Simulation summary

Calculations on Si$_{9}$N$_{11}$ (P6/m) with r²SCAN yield a shear modulus of 100 GPa and a Young's modulus of 255 GPa.
With r2SCAN+rVV10, we obtain for Ba2ZnSe3 (Pnma) a bulk modulus of 42 GPa.
Calculations on magnesium aluminate (P2/c) with r²SCAN yield a bulk modulus of 212 GPa. Measurements on MgAl2O4 (spinel, Fd-3m) find a bulk modulus of 197.9 GPa (298 K, adiabatic, from single-crystal constants).
Calculations on Hf$_{3}$SnN$_{2}$ (P6$_{3}$/mmc) with r²SCAN yield a density of 12.71 g/cm³, an energy above competing phases of 52 meV/atom, a cohesive energy of 6.68 eV/atom and a states at Fermi level of 0.24 per eV per atom.
Calculations on ordered In$_{0.75}$Ga$_{0.25}$Te (I$\bar{4}$2m) with HSE06 yield a calculated least direct gap of 0.15 eV.
With r2SCAN+rVV10, we obtain for Sr$_{3}$BSbN$_{2}$ (P2$_{1}$2$_{1}$2$_{1}$) a formation energy of -1.3 eV per atom.
With r²SCAN, we obtain for Sc$_{2}$Ru$_{3}$Ga (Cmmm) a shear modulus of 67 GPa and a Young's modulus of 179 GPa.
With r2SCAN+D4, we obtain for silicon ditelluride (P6$_{3}$mc) a barrier to sliding of 1.20 meV/Å² and a barrier to sliding, at the harder gap if there are two of 1.20 meV/Å².
With r²SCAN, we obtain for NiZr8As4Te8 (R-3m) a volume of 25 Å³ per atom.
Calculations on TiNb3N6 (P21/m) with r²SCAN yield a formation energy of -1.2 eV per atom.
With r²SCAN, we obtain for CaGaAlGe (P-3m1) a net magnetic moment of 0.0 μB per atom.
Calculations on Ag$_{14}$Sb$_{12}$O$_{37}$ (R3) (element: Ag, temperature: 600, vacancies: 0) with PET-MAD corrected by LDA, by classical dynamics yield a log10 of Ag's tracer diffusion coefficient (or its upper limit) at 600 K in the perfect crystal, in dynamics under a potential corrected by DFT of -5.48 cm²/s and an activation energy of Ag's diffusion in the perfect crystal, in dynamics under a potential corrected by DFT of 0.21 eV.